Computed values

rev-vdW-DF2 run on Ti(CH3CH(CH3)O)2 adsorbed on N/Ti-terminated TiN(100) finished: minimum bond length from adsorbed-species titanium to surface nitrogen = 1.87 Å, minimum Ti-Ti bond length between adsorbate and surface = 2.90 Å, minimum bond length from adsorbed-species oxygen to surface titanium = 2.21 Å, C-C bond length of the adsorbed species = 1.52 Å, largest Ti-O bond length inside the adsorbate = 1.92 Å, intramolecular C–O bond length of the adsorbed species = 1.42 Å